Simulation summary

compound, case, method, remark, stable charge with the Fermi level at the VBM of Si [e], stable charge with the Fermi level at the CBM of Si [e]
a Si dangling bond (backed by two Si and one O) near the interface of SiO2 on Si(001) under 1.5% biaxial compression, 0.8 Å into the Si from interface 2, TASK, one site in one model; shallow levels aren't counted, 1, 0.00